* NbMo, film, in (110) orientation,, thickness ~9 Å, W replacing the outermost Nb atoms: BEEF-vdW (remark: doubtful) density of states within about 0.2 eV of the Fermi level 0.681 states/eV per atom
* Sr2CuGe2O7 in P-421m, no. 113, (100) surface plane, 12.4 Å slab: r2SCAN calculated band gap 0.99 eV
* Ca2AuCuP2 in P-6m2, no. 187, Mn-on-Au substitution, 1 out of 4: LDA density of states within about 0.4 eV of the Fermi level 0.279 states/eV per atom, spin polarisation near the Fermi level -34.18 %, net spin moment of the cell 3.281 μB, largest spin moment on one atom 2.578 μB
* ScCo2C in P6222, no. 180, neutral vacancy on the C sublattice, relative to the pure elements, supercell of 36 atoms: SevenNet-0 (machine-learned potential) formation energy 0.63 eV
* Pd3Sn4 in C2/m, no. 12: PBEsol volume 20.8 Å³/atom
* ordered AuBr0.5I0.5 in P42cm, no. 101, 2D sheet, 1L: optB88-vdW formation energy -0.11 eV/atom
* zinc tetracyanoborate (ZnB2C8N8), neutral vacancy on the C sublattice (site 1 of 2) in a sheet, periodic cell with 19 atoms: HSE06 height between the outermost atoms 8.757 Å, mean outward shift of the defect site's first shell of neighbours -1.137 Å, largest shift of a host atom 1.137 Å
* ordered CdS0.2Se0.8 in I-4, no. 82, (100) surface plane, 9.5 Å slab: HSE06 calculated band gap 1.67 eV
* ordered PbSe0.5Te0.5 in I41/amd, no. 141, (100) surface plane, 12.6 Å slab: HSE06 surface energy 0.09 J/m2
* GdTlSe2 in R-3m, no. 166, (11-20) surface plane, 8.3 Å slab: HSEsol net magnetic moment 1.75 μB/atom
* Ti6N2O in P-31m, no. 162, neutral vacancy on the Ti sublattice, periodic cell with 27 atoms: r2SCAN mean outward shift of the defect site's first shell of neighbours 0.100 Å, largest shift of a host atom 0.103 Å
* AlB2-type ScZn2, neutral vacancy on the Zn sublattice, 36-site supercell, μ_Sc at the Sc-rich limit: mBEEF (remark: doubtful: it includes the strain energy of another functional's geometry) formation energy 1.15 eV
* β-tungsten, (311) surface plane, 4.4 Å slab: r2SCAN work function 4.27 eV; vs experiment: W (Im-3m): work function 4.55 eV ((311) face, 300 K, thermionic electron beam method)
* manganese (Mn) in P63/mmc, no. 194, (0001) surface plane, 5.9 Å slab: WC density of states within about 0.2 eV of the Fermi level 1.851 states/eV per atom
* Pt2Zn4AlSi in P-6m2, (11-20) surface, 8.4 Å film: BLYP work function 4.01 eV
* Mg2ScSn3 in Cmmm, (010) surface, 14.3 Å film: PET-OMat-S (machine-learned potential) surface energy 0.47 J/m2